| compound | space group | method | result |
|---|---|---|---|
| Ca2BeSi2O7 | P-421m | DFT-r2SCAN | hydrostatic piezoelectric strain constant 0.0 pC/N; maximum shear piezoelectric coefficient 10.0 pC/N; k²_max (thickness-shear mode) 6.0 % |
| AlSiCN | P3m1 | DFT-r2SCAN | hydrostatic piezoelectric strain constant 0.48 pC/N; lowest principal piezoelectric d coefficient (E ∥ polar axis) -1.1 pC/N; maximum shear piezoelectric coefficient 3.5 pC/N; k²_max (thickness-shear mode) 2.4 % |
| CaZn7O8 | P3m1 | DFT-r2SCAN | hydrostatic piezoelectric strain constant 1.2 pC/N; lowest principal piezoelectric d coefficient (E ∥ polar axis) -7.5 pC/N; maximum shear piezoelectric coefficient 22.0 pC/N; k²_max (thickness-shear mode) 18.9 % |
| Mg5Te4S | I-4m2 | r2SCAN+rVV10 | hydrostatic piezoelectric strain constant 0.0 pC/N; maximum shear piezoelectric coefficient 10.7 pC/N; k²_max (thickness-shear mode) 3.0 % |
| Mg2CdS3 | Fdd2 | DFT-r2SCAN | hydrostatic piezoelectric strain constant 0.0 pC/N; lowest principal piezoelectric d coefficient (E ∥ polar axis) -5.0 pC/N; maximum shear piezoelectric coefficient 10.36 pC/N; k²_max (thickness-shear mode) 4.8 % |
| InGaTeO6 | P321 | DFT-r2SCAN | hydrostatic piezoelectric strain constant 0.0 pC/N; maximum shear piezoelectric coefficient 2.0 pC/N; k²_max (thickness-shear mode) 0.2 % |
| Zn2GeSe4 | I-4 | DFT-r2SCAN | hydrostatic piezoelectric strain constant 0.0 pC/N; maximum shear piezoelectric coefficient 2.8 pC/N; k²_max (thickness-shear mode) 0.3 % |
| ZnO | F-43m | DFT-r2SCAN | hydrostatic piezoelectric strain constant 0.0 pC/N; maximum shear piezoelectric coefficient 12.8 pC/N; k²_max (thickness-shear mode) 11.8 % |